DFT results

Formula & Symmetry & Case & Theory & Remark & Result \\
\hline
CdAlGaSe$_{3}$Te & P1 & - & PBEsol & - & orientationally averaged electronic relative permittivity ε$_{r}$,∞ 7.650; n$_{∞}$ (orientational average) 2.766 \\
ScInS$_{2}$ & P6$_{3}$/mmc & (0001) in-plane biaxial strain of -4.5%, no out-of-plane cell relaxation & HSE06 & - & strain energy per atom 38.11 meV atom⁻¹; ⟨σ$_{∥}$⟩ (tension positive) -6.586 GPa \\
Li$_{2}$BiSbSe$_{4}$ & P2/m & - & MACE-MPA-0 (machine-learned potential) & - & formation energy from the elements -0.69 eV/atom \\
ReGe & P213 & - & r2SCAN & - & electron-phonon coupling strength λ 0.807; electron MFP at 300 K 1.699 nm \\
Ti$_{3}$Ir$_{2}$Ge$_{3}$ & P-62m & - & HSE06 & doubtful: it includes the strain energy of another functional's geometry & formation energy from the elements -0.73 eV/atom \\
half-Heusler ScPdSb & F-43m & - & PBEsol & - & formation energy from the elements -1.07 eV/atom \\
BaPO$_{3}$ & R3m & - & r2SCAN+D4 & - & formation energy from the elements -2.46 eV/atom \\
Al3GaO6 & Pc & +2% uniaxial strain along [010], other dimensions held & r2SCAN & - & lowest zone-centre optic mode frequency (negative when imaginary) 164.6 cm^-1; orientationally averaged electronic relative permittivity ε$_{r}$,∞ 3.460; n$_{∞}$ (orientational average) 1.860 \\
Pb$_{5}$HgSe$_{3}$Te$_{3}$ & P3m1 & - & PET-MAD-S 1.6 (machine-learned potential) & doubtful: the cell is unstable against strain in DFT & C$_{11}$ 32.09 GPa; C$_{12}$ 62.99 GPa; C$_{13}$ 35.10 GPa; C$_{33}$ 61.95 GPa; C$_{44}$ -14.52 GPa \\
RuPt$_{2}$AgAl$_{2}$ & P-4m2 & - & HSE06 & - & mean atomic volume 17.4 Å3/atom \\
AuTaO$_{3}$ & R-3c & - & r2SCAN & - & formation energy from the elements -1.88 eV/atom \\
Mg$_{3}$BN$_{3}$ & P4/mmm & (001) in-plane biaxial strain of +3%, no out-of-plane cell relaxation & MACE-MPA-0 (machine-learned potential) & - & strain energy per atom 13.15 meV atom⁻¹; ⟨σ$_{∥}$⟩ (tension positive) 6.189 GPa \\